[r²SCAN] cubic Ga₁₆Ir₇Lu₆ (Fm3̄m): formation energy per atom = -0.7 eV atom⁻¹
[HSEsol] tetragonal ordered Ba₀.₅Ca₀.₅H₂ (P4/nmm): formation energy per atom = -0.6 eV atom⁻¹
[r²SCAN] rhombohedral Ba₅Ag₂TeO₁₄P₂ (R3̄m): formation energy per atom = -2.5 eV atom⁻¹
[r2SCAN+rVV10] CsIn2Te4 (P-1): formation energy per atom = -0.5 eV atom⁻¹
[PBE0] rhombohedral HfMgAc₂O₆ (R3̄): formation energy per atom = -3.5 eV atom⁻¹
[r²SCAN] tetragonal LuV₃₁C₃₁H (I4mm): formation energy per atom = -0.5 eV atom⁻¹
[r²SCAN] Ru8BeGa23 (C2/m): formation energy per atom = -0.4 eV atom⁻¹
[r²SCAN] α-lead(II) orthovanadate: formation energy per atom = -2.1 eV atom⁻¹ [observed: Pb3V2O8 (P21/c): formation enthalpy -2374 kJ/mol (298 K)]